compound	space group	system	functional	result
TiPt<sub>8</sub>	I4/mmm	Au substitutional on Pt (Au<sub>Pt</sub>) (next to 11 Pt and 1 Ti), 4.17% Au doping	r²SCAN-L	density of electronic states g(E) within roughly 0.4 eV on either side of the Fermi level 0.839 states/eV per atom
Y<sub>5</sub>NiPb<sub>3</sub>	P6<sub>3</sub>/mcm	neutral Y on the Ni site (Y<sub>Ni</sub>), 36-atom supercell	r2SCAN meta-GGA	average outward movement of the atoms coordinating the defect site 0.477 Å; maximum host-atom displacement 0.560 Å
MgAgBi	P4/nmm	-	DFT (PBEsol)	density of electronic states g(E) within roughly 0.2 eV on either side of the Fermi level 0.197 states/eV per atom; modulus of rigidity (Hill average) 10.10 GPa; modulus of elasticity (Hill average) 28.53 GPa; elastic constant C<sub>11</sub> 86.23 GPa; elastic constant C<sub>12</sub> 24.32 GPa; elastic constant C<sub>13</sub> 48.25 GPa
In<sub>2</sub>AlP<sub>3</sub> (0 1 0) surface	Cm	thickness t = 12.2 Å	PET-OMat-S+D3(BJ) (machine-learned potential)	γ<sub>surf</sub> 0.94 J/m2